DFT results

When a vanadium substitutional on indium in indium gallium zinc oxide in R3m (ordered approximant, net defect charge +2 e) is calculated with GGA-PBEsol (remark: its small supercell probably lowers the symmetry), the nearest-neighbor V–O distance is 1.79 Å, the k_stretch(V–O) for the nearest O is 12.8 eV/Å², the d(V–O) for the 2nd–3rd nearest O atoms is 1.80 Å, the k_stretch(V–O) for the 2nd–3rd closest O atoms to V is 12.0 eV/Å², the d(V–O) for the 4th–5th nearest O atoms is 2.11 Å and the k_stretch(V–O) for the 4th–5th nearest O is -1.5 eV/Å².

We ran HSE on a vanadium substitutional on hafnium in monoclinic hafnia (q = +1) and found that its separation between vanadium and its 4th closest neighboring oxygen atom is 1.94 Å, its spring constant along the line from vanadium to the 4th closest oxygen atom is 3.4 eV/Å², its separation between vanadium and its 5th closest neighboring oxygen atom is 2.04 Å, its spring constant along the line from vanadium to the 5th closest oxygen atom is -0.4 eV/Å², its separation between vanadium and its 6th closest neighboring oxygen atom is 2.38 Å and its spring constant along the line from vanadium to the 6th closest oxygen atom is -4.6 eV/Å².

We ran r²SCAN on a vanadium substitutional on aluminum in alpha-aluminum oxide (q = -1, spin state 2S = 3) and found that its d_V–O (3 nearest O) is 2.03 Å, its V–O stretching force constant for the 3 nearest O neighbors is 9.6 eV/Å², its d(V–O) for the 4th–6th nearest O atoms is 2.09 Å and its k_stretch(V–O) for the 4th–6th nearest O is 6.4 eV/Å².